Computed values

SCAN predicts that rhombohedral Sn₃HfS₆Se₂ (space group R3̄m) (remark: doubtful: it includes the strain energy of another functional's geometry) has an energy of formation of -0.71 eV per atom.
r²SCAN+D4 gives trigonal In₅AlP₄Bi₂ (space group P3m1) an energy of formation of -0.20 eV per atom.